Computed values

BaSr2(PO4)2 [R3m] was studied in HSE06, where its heat of formation equals -3.00 eV atom⁻¹.